Computed values

Calculations on a V_O + NH complex near the a-Al2O3/a-In3GaZn2O8 interface (0.4 Å into the amorphous In3GaZn2O8 from interface 1) with HSE06 (remark: one site in one model; the glass itself may hold the carrier; includes a wider rearrangement of the stack; this method missed its lab check) yield a transition level above valence band of amorphous In3GaZn2O8 (+4/+3) of 0.43 eV and a transition level above valence band of amorphous In3GaZn2O8 (+3/0) of 1.61 eV.

With HSE06, we obtain for interstitial-type O defect near the boundary of non-crystalline HfO2 on non-crystalline In3GaZn2O8 (1.0 Å into the amorphous HfO2 from interface 1, bonded to 1 In + 2 O at charge +2, bonded to 1 Hf + 1 In + 1 Zn at charge -2) (remark: one site in one model; this method missed its lab check) a transition level above valence band of amorphous In3GaZn2O8 (+1/0) of 1.11 eV, a transition level below conduction band of amorphous In3GaZn2O8 (+1/0) of 1.16 eV, a transition level above valence band of amorphous HfO2 (+1/0) of 1.53 eV and a transition level below conduction band of amorphous HfO2 (+1/0) of 4.02 eV.